- triclinic BiTeO4 [No. 1], Sb_Te (3-fold site), 1 of 8 replaced: PBEsol (remark: doubtful) total magnetization of the cell 0.333 μ_B, largest local spin magnetic moment μ_spin 0.044 μ_B
- tetragonal Zr2N2O [No. 139], neutral Zr_i, supercell of 25 atoms: r2SCAN (remark: doubtful: the moment doesn't fit the electron count, so bands are partly filled on this k-mesh) total magnetization of the cell 1.397 μ_B, largest local spin magnetic moment μ_spin 0.414 μ_B
- monoclinic CaGe2O5, Na_Ca, 1 of 4 replaced: AM05 total magnetization of the cell 0.998 μ_B, largest local spin magnetic moment μ_spin 0.489 μ_B
- PdAgO2 [C2/m], neutral Pd vacancy (4-fold site), 24-atom cell: optB88-vdW (remark: doubtful: the moment doesn't fit the electron count, so bands are partly filled on this k-mesh) total magnetization of the cell 0.773 μ_B, largest local spin magnetic moment μ_spin 0.112 μ_B
- tetragonal Ba2CuBiO6 [No. 139], neutral V_Bi, supercell of 40 atoms: r2SCAN (remark: doubtful: the moment doesn't fit the electron count, so bands are partly filled on this k-mesh) total magnetization of the cell 2.56 μ_B, largest local spin magnetic moment μ_spin 0.366 μ_B
- K2NiPbN6O12 [Fm-3], C substituting for N, 1 in 12: PBEsol total magnetization of the cell 3 μ_B, largest local spin magnetic moment μ_spin 1.352 μ_B
- trigonal BaIrPtO6 [No. 149], neutral Ba_i, supercell of 27 atoms: OFR2 (remark: doubtful: the moment doesn't fit the electron count, so bands are partly filled on this k-mesh) total magnetization of the cell 5.831 μ_B, largest local spin magnetic moment μ_spin 0.895 μ_B
- thoreaulite (Ta2SnO6), Cr_Ta, 1 of 8 replaced: PBEsol total magnetization of the cell 1 μ_B